{"formula": "NaCaCdAs", "sg": "F-43m", "xc": "hybrid DFT (HSE06)", "volume [Å³/atom]": 25}
{"formula": "rutile SnO2", "sg": "P42/mnm", "case": "-3.6% biaxial strain in the (100) plane", "xc": "DFT (r2SCAN)", "calculated band gap [eV]": 2.3, "experiment": "unstrained SnO2 (tetragonal, P42/mnm): band gap 3.6 eV"}
{"formula": "Ga2Al2PSb3", "sg": "Fmm2", "xc": "hybrid DFT (HSE06)", "calculated band gap [eV]": 1.1}
{"formula": "Ca2VO3", "sg": "Immm", "xc": "hybrid DFT (HSE06)", "calculated band gap [eV]": 3.6}
{"formula": "Bi3Sb2Se", "sg": "P-3m1", "xc": "PET-MAD-S 1.6 (machine-learned potential)", "volume [Å³/atom]": 31}
{"formula": "Ca2RuZn3", "sg": "R-3m", "xc": "PBEsol+DMFT", "largest lasting moment of a d shell in the paramagnet [μB]": 0.078, "largest instantaneous moment of a d shell [μB]": 1.324, "mass enhancement of the quasiparticles": 1.054}
{"formula": "BiHAt2", "sg": "P63/mmc", "xc": "rVV10", "lowest optical phonon at the zone centre (negative if imaginary) [cm⁻¹]": -261.1}
{"formula": "W2Al", "sg": "I4/mmm", "xc": "DFT (r2SCAN)", "lattice constant a [Å]": 3.261, "lattice constant c [Å]": 8.769, "density [g/cm³]": 14.05, "mean distance to the nearest neighbour [Å]": 2.695, "mean distance from Al to its 10 nearest neighbours [Å]": 2.785}
{"formula": "BaCu2Al", "sg": "R-3m", "xc": "DFT (r2SCAN)", "volume [Å³/atom]": 23}
{"formula": "TaTiMo2", "sg": "C2/m", "case": "constrained to the TaWMo2 lattice", "xc": "r²SCAN+D3(BJ)-ATM+SOC", "density of states within about 0.2 eV of the Fermi level [states/eV per atom]": 1.112, "mean Fermi velocity [10⁵ m/s]": 4.467}
{"formula": "InGa2N2As", "sg": "Imm2", "case": "(001)-plane biaxial strain: +1.5%", "xc": "DFT (LDA)", "density of states within about 0.2 eV of the Fermi level [states/eV per atom]": 0.118, "energy relative to the unstrained cell [meV/atom]": 3.000, "mean in-plane stress, positive in tension [GPa]": 1.994}
{"formula": "TaNb3As4P4", "sg": "P1", "xc": "DFT (r2SCAN)", "formation energy [eV/atom]": -0.7}
{"formula": "ZrSe", "sg": "P63/mmc", "xc": "rev-vdW-DF2", "density of states within about 0.4 eV of the Fermi level [states/eV per atom]": 0.397, "energy relative to the P-6m2 structure [meV/atom]": 68.41}
{"formula": "KInS", "sg": "P21/m", "case": "(001)-plane biaxial strain: +2%", "xc": "hybrid DFT (HSE06)", "calculated band gap [eV]": 1.3}
{"formula": "BaSrAsI", "sg": "R3m", "xc": "optB88-vdW", "remark": "without LO-TO splitting", "highest zone-center phonon frequency [cm-1]": 148}
{"formula": "Ti2TaS5Se", "sg": "P3m1", "case": "P = 1.5 GPa", "xc": "r²SCAN+D3(BJ)", "lattice constant a [Å]": 3.390, "lattice constant c [Å]": 17.05, "density [g/cm³]": 5.048, "mean distance to the nearest neighbour [Å]": 2.438, "shortest distance from Ti to its first shell of neighbours [Å]": 2.405, "longest distance from Ti to its first shell of neighbours [Å]": 2.416}